{"formula": "Al1 As1 B2 P2", "case": "(100) surface slab, about 9 Å thick (on the ordered crystal's own axes), with Sb for the outermost As", "xc": "r2SCAN", "workfunction [eV]": 4.80}
{"formula": "(100)-oriented ordered Hf₀.₅Ti₀.₅Ni surface", "sg": "P2₁/m", "case": "9.5 Å film", "xc": "r2SCAN", "workfunction [eV]": 4.01}
{"formula": "(100)-oriented Al3 Cu1 Pt4 surface", "sg": "Fmmm", "case": "9.9 Å film", "xc": "HSE06", "workfunction [eV]": 4.92}
{"formula": "Hf3Pd2NiGaAl2", "sg": "Amm2", "case": "(010) surface, 12.2 Å film", "xc": "mBEEF", "workfunction [eV]": 4.11}
{"formula": "(110)-oriented Ge1 Pt1 Rh1 surface", "sg": "F-43m", "case": "8.1 Å film", "xc": "PBEsol", "workfunction [eV]": 4.96}
{"formula": "NbRh2Al", "case": "(110) film, about 8 Å thick, with Sn for the outermost Al", "xc": "BEEF-vdW", "workfunction [eV]": 4.54}
{"formula": "(11-20)-oriented Ir3 Si2 surface", "sg": "P-3m1", "case": "7.9 Å film", "xc": "HSE12", "workfunction [eV]": 4.99}
{"formula": "(110)-oriented vanadium dioxide surface", "sg": "Cmcm", "case": "14.0 Å film", "xc": "PBEsol", "workfunction [eV]": 4.55, "experiment": "VO2 (P21/c): work function = 4.81 eV"}
{"formula": "(110)-oriented Al4 Pd1 Y5 surface", "sg": "P4/mmm", "case": "7.5 Å film", "xc": "HSE06", "workfunction [eV]": 3.65}
{"formula": "(100)-oriented Cu2 Sc2 Zn3 surface", "sg": "C2/m", "case": "4.2 Å film", "xc": "r2SCAN", "workfunction [eV]": 3.42}
{"formula": "NbRu3Ge2", "sg": "P4/mmm", "case": "(101) surface, 5.7 Å film", "xc": "optB88-vdW", "workfunction [eV]": 4.63}
{"formula": "Ca1 Ru1 Sn1", "case": "(100) surface slab, about 9 Å thick (on the ordered crystal's own axes), with Sr for the outermost Ca", "xc": "PBEsol", "workfunction [eV]": 3.29}